DFT results

1. dangling bond of Si3≡Si• type near the Si(001)/HfO₂ interface, 0.6 Å into the Si from interface 1, the upper (001) face of Si against HfO2, total charge 0, reaction: Si-F + H2O → Si-OH + HF: HISS (remark: one path at one site in one model; the bonds that change differ from those named; an end point may not be fully relaxed; not checked against measurements) E_rel of the initial state (ref. charge-neutral passivated site alone and free H₂O) -0.07 eV